{"compound": "orthorhombic YPdZn(210) surface", "space_group": "Pnma", "system": "Pd-terminated, with Y beneath", "method": "r²SCAN", "work function φ [eV]": 3.67}
{"compound": "CuAu-I ordered In0.5Ga0.5As", "system": "Ga vacancy, an ordered alloy", "method": "r²SCAN", "remark": "v_Ga can rearrange into a lower defect", "transition level ε(-/2-) measured from the VBM [eV]": 0.25, "transition level ε(2-/3-) measured from the VBM [eV]": 0.41}
{"compound": "hexagonal TbPt2Sn(0001) surface", "space_group": "P63/mmc", "system": "Pt-terminated, with Sn beneath", "method": "r²SCAN", "work function φ [eV]": 4.56}
{"compound": "orthorhombic K2AuP", "space_group": "Cmcm", "system": "Mn substituting for Au", "method": "r²SCAN+rVV10 with HSE06 band edges", "transition level ε(+/0) measured from the VBM [eV]": 0.73, "donor ionization energy (+/0) [eV]": 0.76}
{"compound": "La2SiO5", "space_group": "C2/c", "system": "P on Si's site, site 8f at 0.17 0.4 0.56", "method": "r²SCAN with HSE06 band edges", "remark": "further charges may be stable", "transition level ε(+/-) measured from the VBM [eV]": 4.77, "transition level ε(+/-) measured down from the CBM [eV]": 0.80}
{"compound": "monoclinic TiNb2Se6", "space_group": "C2/m", "method": "r²SCAN+rVV10", "calculated monolayer energy gap [eV]": 0.00}
{"compound": "hexagonal molybdenum ditelluride", "space_group": "P-6m2", "system": "N substituting for Te, site 2h at 1/3 2/3 0.08, in the growth that favours it most", "method": "r²SCAN+rVV10 with HSE06 band edges", "defect formation enthalpy with the Fermi energy at midgap [eV]": 1.69}
{"compound": "orthorhombic Sc4GeS2", "space_group": "Cmcm", "system": "dilute P impurity", "method": "r²SCAN", "remark": "it replaces Ge; with a chemical potential of -2.45 eV for the replaced atom", "E_sol relative to the pure solute element [eV]": -3.62}